Computed values

- bare NiAl(110), surface Ni atom (bonded to 6 Al and 4 Ni, and to Ti of the adsorbate; 0.1 Å below the adsorbate-free surface's top heavy atom) beside intact adsorbed TiI4, coverage 1.08 per nm²: r2SCAN+rVV10 (remark: at best metastable, as a reacted form is lower) shortest Ni–Al bond 2.43 Å, maximum Ni–Al bond length 2.51 Å, shortest Ni–Ni bond 2.81 Å, maximum bond distance r_max(Ni–Ni) 2.83 Å, d(Ni–Ti_ads) 2.26 Å